Calculations on a Ga atom (bonded to 4 O; 3.32 Å from the defect) at an O vacancy holding two H (charge +2; as one H on metal and a hydroxyl; the missing O was bonded to 1 In and 2 Ga; nearest metals Ga at 1.7 Å, Ga at 2.2 Å, In at 2.4 Å, In at 3.2 Å and Ga at 3.4 Å) in amorphous In-Ga oxide (In:Ga = 3:1) with r²SCAN (remark: such values missed their lab check; a learned potential made the glass; includes a lasting rearrangement of the glass) yield a nuclear quadrupole coupling constant C_Q of ⁷¹Ga of 15.2 MHz and an asymmetry parameter η of the electric field gradient tensor of 0.40. Calculations on an O atom (bonded to 2 In and 1 Ga; to 3 In and 1 Ga without the defect; 2.56 Å from the defect) at interstitial H (charge -1; as H on metal; nearest metals In at 1.8 Å, In at 1.9 Å, Ga at 3.1 Å, Ga at 3.3 Å and In at 3.3 Å) in amorphous oxide with a metal composition of In:Ga:Zn = 10:1:1 with r²SCAN (remark: such values missed their lab check; a learned potential made the glass; usually not the lowest form at this charge; includes a lasting rearrangement of the glass) yield a C_Q(¹⁷O) of 5.85 MHz and an asymmetry parameter η of the electric field gradient tensor of 0.48. With PBE0-D3(BJ)//ωB97X-D3(BJ), we obtain for the dissociation of ClO3 into ClO2 and O in the gas phase (remark: not checked against measurements) an energy required to break the bond at T = 0 K of 1.64 eV. With transition-state theory on ωB97M-V//r2SCAN+rVV10, we obtain for H2O adsorbed on a full inhibitor layer of methanesulfonic acid (bound by MeSO3H + NH2* → CH3SO3* + NH3; 3.4 per nm²) on amorphous Si3N4 with 4.3 NH2 and 4.3 NH per nm² (1.16 nm² cell) (remark: r2SCAN+rVV10 missed its lab check on layers' densities and losses; one patch of a glass that a learned potential made; the slab has a lower form) an Arrhenius Ea for molecular desorption at 250 °C of 0.49 eV, a log10[k_des,mol (s⁻¹)] at 150 °C of 9.7, a log10[k_des,mol (s⁻¹)] at 250 °C of 10.8, a log10[k_des,mol (s⁻¹)] at 350 °C of 11.6 and a log10[k_des,mol (s⁻¹)] at 450 °C of 12.1. Calculations on [Hg(NH3)3(H2O)2]²⁺ dissolved in water (trigonal bipyramidal, singlet) with B3LYP-D4/C-PCM with no outer waters yield a highest normal-mode frequency (harmonic) of 3843 cm⁻¹. With r2SCAN ΔSCF on r2SCAN+rVV10 geometries, we obtain for a surface Cl atom (bonded to Si; level with the surface's top heavy atom; one of 4 alike) of (101) facet of SiO2 in the α-cristobalite phase capped with 4.9 Cl per nm² (remark: its lab check passed, but had no case like this) a Cl 2p3/2 BE (vs. E_vac, one-point calibration to experiment) of 205.94 eV. With r2SCAN+rVV10, we obtain for one NH3 molecule in a-BN with sp² hybridization (at one cell's bottleneck, in a ring of 9 B and 9 N atoms, centred 2.48 Å from the nearest atom of the undisturbed glass, closest contact H to N 1.96 Å) (remark: not checked against measurements; the glass is a bond-switching model; for the intact gas, which may also react with the glass; the barrier is only a lower bound for its path; one of the path's saddles is unconfirmed, so the barrier may be too low; a lower path may be missing; counted from a lower form of the glass) a diffusion activation energy ED (maximum along the most favourable pathway through the glass, measured from the most stable site) of 3.70 eV. Calculations on hexafluoroacetylacetone (enol) adsorbed on Si(100)-(2×1), with one H on each dimer atom (coverage 0.85 per nm², intact) with r2SCAN+rVV10 (remark: at best metastable, as a reacted form is lower in r2SCAN+rVV10) yield an adsorbate net charge from Bader analysis of -0.04 e and an adsorption-induced vacuum level shift of -0.04 eV. Calculations on the gas-phase dissociation Ge(OEt)4 → Ge(OEt)3 + OEt with B2GP-PLYP-D3(BJ)//ωB97X-D3(BJ) (remark: not checked against measurements; a structure keeps a stray imaginary mode) yield an energy required to break the bond at T = 0 K of 3.97 eV. With PBEsol on HSE06 geometries, we obtain for a Si self-interstitial (Si_i) in 3C-SiC (space group F-43m) (3C polytype, charge +1, spin 1/2, about Cs symmetry, nucleus: Si with 3 C at 1.77 to 1.98 Å and 4 Si at 2.14 to 2.39 Å, part of the defect, 2.14 Å from the atom with the most spin) (remark: this charge is never the stable one; the state is in doubt) a Voronoi spin population of the atom of 0.029 electrons. Calculations on an O atom (bonded to 2 In and 1 Ga; 3.51 Å from the defect) at an O vacancy (charge +2; the missing O was bonded to 2 In and 1 Ga; nearest metals In at 2.2 Å, In at 2.4 Å, Ga at 2.8 Å, Ga at 3.1 Å and Ga at 3.4 Å) in amorphous In-Ga oxide (In:Ga = 1:1) with HSE06 on r2SCAN geometries (remark: such values missed their lab check; a learned potential made the glass; includes a lasting rearrangement of the glass) yield a C_Q(¹⁷O) of 5.98 MHz. With HSE, we obtain for La on W's site in 2H-WSe2 (space group P63/mmc) (remark: the carriers may be the host's own; not converged with the cell's size; unreliable, as a larger cell changes the relaxation energy greatly; not checked against measurements) a mean phonon energy ħω for electron capture at q = 0 of 19 meV.